Simulation summary

| formula | symmetry | functional | result |
|---|---|---|---|
| V2KBr6 | C2/m, #12 | HSE06 | magnitude of the largest V magnetic moment within atomic spheres 2.53 Bohr magnetons |
| MnSiF6 | R-3 | HSE06 | magnitude of the largest Mn magnetic moment within atomic spheres 4.31 Bohr magnetons |
| FeLi4SiO6 | C2, #5 | HSE06 | magnitude of the largest Fe magnetic moment within atomic spheres 1.84 Bohr magnetons |
| CoLaCsO4 | P21/m, #11 | HSE06 | magnitude of the largest Co magnetic moment within atomic spheres 3.02 Bohr magnetons; magnitude of the largest O magnetic moment within atomic spheres 0.42 Bohr magnetons |
| PdLa5Se8 | I-4, #82 | HSE06 | magnitude of the largest Pd magnetic moment within atomic spheres 0.64 Bohr magnetons |
| Cr2FeBaO8 | C2/m, #12 | HSE06 | magnitude of the largest Fe magnetic moment within atomic spheres 3.52 Bohr magnetons |
| ScSe | P63/mmc, #194 | HSE06 | magnitude of the largest Sc magnetic moment within atomic spheres 0.35 Bohr magnetons |
| IrCa3NaO6 | R-3c, #167 | HSE06 | magnitude of the largest Ir magnetic moment within atomic spheres 0.89 Bohr magnetons; magnitude of the largest O magnetic moment within atomic spheres 0.17 Bohr magnetons |
| AuRb2Br2Cl2 | P-1, #2 | HSE06 | magnitude of the largest Au magnetic moment within atomic spheres 0.41 Bohr magnetons; magnitude of the largest Br magnetic moment within atomic spheres 0.11 Bohr magnetons |
| Mn2Ac2BaO7 | I4/mmm, #139 | HSE06 | magnitude of the largest Mn magnetic moment within atomic spheres 3.54 Bohr magnetons |
| VKCl4 | I-4, #82 | HSE06 | magnitude of the largest V magnetic moment within atomic spheres 1.66 Bohr magnetons |
| FeSiF6 | P-1 | HSE06 | magnitude of the largest Fe magnetic moment within atomic spheres 3.51 Bohr magnetons |
| MnMg3K4F12 | Im-3m, #229 | HSE06 | magnitude of the largest Mn magnetic moment within atomic spheres 4.24 Bohr magnetons |
| C4H6Cl2N2OV | P-1, #2 | HSE06 | magnitude of the largest V magnetic moment within atomic spheres 0.68 Bohr magnetons; magnitude of the largest O magnetic moment within atomic spheres 0.12 Bohr magnetons |
| AlAu2NiO6 | C2/c, #15 | HSE06 | magnitude of the largest Ni magnetic moment within atomic spheres 0.90 Bohr magnetons |
| ReK3H6 | Fm-3m, #225 | HSE06 | magnitude of the largest Re magnetic moment within atomic spheres 0.69 Bohr magnetons |
| Ag5F7 | P-1, #2 | HSE06 | magnitude of the largest Ag magnetic moment within atomic spheres 0.57 Bohr magnetons; magnitude of the largest F magnetic moment within atomic spheres 0.15 Bohr magnetons |
| Mo3TlRb2F12 | C2/m, #12 | HSE06 | magnitude of the largest Mo magnetic moment within atomic spheres 1.71 Bohr magnetons |
| V3BrCl7 | Cm, #8 | HSE06 | magnitude of the largest V magnetic moment within atomic spheres 2.43 Bohr magnetons |
| FeMg2O4 | Cmmm, #65 | HSE06 | magnitude of the largest Fe magnetic moment within atomic spheres 1.91 Bohr magnetons |
| TiScSr2O6 | C2/m, #12 | HSE06 | magnitude of the largest O magnetic moment within atomic spheres 0.18 Bohr magnetons |
| Hf2Ag3F14 | P-1, #2 | HSE06 | magnitude of the largest Ag magnetic moment within atomic spheres 0.67 Bohr magnetons |
| Mn(N2H5)Cl3·2H2O | P21/c, #14 | HSE06 | magnitude of the largest Mn magnetic moment within atomic spheres 4.26 Bohr magnetons |
| MgNiTe2O6 | C2/c, #15 | HSE06 | magnitude of the largest Ni magnetic moment within atomic spheres 1.72 Bohr magnetons |